We ran LDA on the (20-21) surface of Ni<sub>3</sub>Co<sub>3</sub>GeP<sub>2</sub> (No. 189) (no spin) and found that its surface energy per unit area is 2.1 J/m2. We ran r²SCAN on the (001) surface of Tm<sub>3</sub>B<sub>5</sub>O<sub>12</sub> (No. 53) (another cut) (remark: may be polar) and found that its surface energy per unit area is 2.1 J/m2. We ran r2SCAN+rVV10 on the (012) surface of VAgCs<sub>2</sub>S<sub>4</sub> (No. 70) and found that its surface energy per unit area is 0.3 J/m2. We ran r²SCAN on the (100) surface of ordered Ni<sub>2</sub>Ge<sub>0.5</sub>Si<sub>0.5</sub> (No. 11) (no spin) and found that its surface energy per unit area is 1.6 J/m2. We ran r²SCAN on the (112) surface of RuNiMo<sub>2</sub> (No. 139) (no spin) and found that its surface energy per unit area is 2.7 J/m2. When the (10-11) surface of AuScHf2N2 (P63/mmc) is calculated with LDA, the surface energy per unit area is 2.0 J/m2. We ran r²SCAN on the (31-1) surface of TiDy<sub>10</sub>Si<sub>9</sub>O<sub>34</sub> (No. 8) (remark: perhaps lowered by a distortion) and found that its surface energy per unit area is 1.4 J/m2. We ran r²SCAN on the (116) surface of ordered Hf<sub>0.4</sub>Zr<sub>0.2</sub>Ti<sub>0.4</sub>OsIrAl (No. 119) and found that its surface energy per unit area is 2.9 J/m2. We ran r²SCAN on the (01-12) surface of Ta<sub>4</sub>Ag<sub>3</sub>NaO<sub>12</sub> (No. 161) and found that its surface energy per unit area is 1.3 J/m2. When the (10-1) surface of MoTaSn<sub>15</sub>Zr<sub>7</sub>O<sub>48</sub> (No. 1) is calculated with r²SCAN, the surface energy per unit area is 1.2 J/m2. We ran r²SCAN on the (01-12) surface of delafossite AgInO2 (R-3m) and found that its surface energy per unit area is 0.8 J/m2. We ran r²SCAN on the (100) surface of TlSc<sub>2</sub>YN (No. 123) and found that its surface energy per unit area is 1.4 J/m2. When the (120) surface of ordered Cd<sub>0.5</sub>Zn<sub>0.5</sub>O (No. 33) is calculated with r²SCAN, the surface energy per unit area is 1.0 J/m2. We ran r²SCAN on the (0001) surface of Zn<sub>8</sub>Au<sub>7</sub>Ag<sub>12</sub>Rh (No. 160) and found that its surface energy per unit area is 0.9 J/m2. We ran r²SCAN on the (001) surface of RhNi<sub>2</sub>Y<sub>3</sub>Sb<sub>3</sub> (No. 44) (no spin) and found that its surface energy per unit area is 1.2 J/m2. We ran r2SCAN+rVV10 on the (21-2) surface of ZrBr<sub>2</sub> (No. 2) and found that its surface energy per unit area is 0.3 J/m2.